DFT results

Compound & Symmetry & Case & Method & Remark & Result \\
\hline
amorphous In-Ga-Zn oxide (In:Ga:Zn = 5:1:3) & - & O atom (bonded to 1 Ga and 3 Zn; 3.72 Å from the defect) at interstitial H (charge +1; as a hydroxyl; nearest metals Ga at 2.4 Å, Zn at 2.5 Å, Zn at 2.6 Å, Zn at 3.1 Å and Ga at 3.2 Å) & r²SCAN & not checked against measurements; a learned potential made the glass; includes a lasting rearrangement of the glass; without the cell's charged background, about 0.2 eV higher per unit of positive charge; with the core hole its sign may differ & initial-state contribution to the O 1s binding energy shift from the average over O atoms in the defect-free film 0.48 eV; initial-state contribution to the O 1s binding energy shift, referenced to the same atom with no defect present -0.09 eV \\
regular O atom near the a-Al$_2$O$_3$/a-InGaZn$_4$O$_7$ interface & - & 3.7 Å into the amorphous InGaZn4O7 from interface 1, total charge +1, reaction: O-H → H on another O, sought towards the channel's middle & r²SCAN & one path at one site in one model; the reactants have a lower arrangement; not checked against measurements & E$_a$ (forward) 0.25 eV; ΔE$_{rxn}$ 0.13 eV \\
c-elemental silicon & - & Si$_{i}$, charge +1, spin 1/2, about C3v symmetry, nucleus: Si with 4 Si at 2.38 to 2.39 Å, 2.79 Å from the atom with the most spin & DD-PBE0 on HSE06 geometries & this charge is never the stable one; the isotropic part lacks core polarization & ²⁹Si Fermi contact term -93.1 MHz; anisotropic ²⁹Si hyperfine constant b (A∥ = a + 2b) 0.24 MHz \\
one Cr atom on free-standing graphene with a trivacancy & - & - & rev-vdW-DF2 on r²SCAN+rVV10 geometries & the same calculation in r2SCAN+rVV10 missed its lab check & E$_{sheet}$ + E$_{free}$ atom − E$_{sheet}$+atom at the most stable site 6.01 eV; energy change from an adatom on the pristine sheet to the most stable site -5.60 eV \\
3C-SiC & F-43m & vacancy on Si's site, charge +2 & GGA-PBEsol & rough, as its electronic state depends on the k-points; a lower structure may have been missed; this charge state may not be the stable one & distance of the 4 nearest-neighbour C atoms from the vacant lattice site 2.11 Å \\
additional O atom in a-W$_4$N & - & avg. across cells & r²SCAN on a learned potential's geometries & a learned potential made the glass; too high, as those sites weren't relaxed in DFT & median energy of its other sites above the most stable 1.78 eV \\
atom of manganese in place of silicon at the coincidence boundary between the Si-terminated (111) face of CoSi$_2$ and (0001)-oriented β-Si$_3$N$_4$ & - & substituting for Si 0.7 Å from the interface plane, one solute atom per 0.49 nm², matched at 4:1 surface cells, rotated by 0°, Si$_3$N$_4$ strained by -1.2% and -1.2% & r²SCAN & not checked against measurements; an idealized interface, with no sites tried inside the Si3N4 & bulk-to-segregation-site energy difference for the solute, substitutional in bulk CoSi$_2$ as reference (negative = exothermic segregation) 0.03 eV \\
bare alpha-Al$_2$O$_3$ (0001) & - & F atom (bonded to C; F-C 1.33 Å; one of 3 alike) of intact adsorbed hexafluorobutadiene, surface coverage 0.73 nm⁻² & r²SCAN+rVV10 & - & height z (z = 0 at the top heavy atom of the adsorbate-free surface) 2.0 Å \\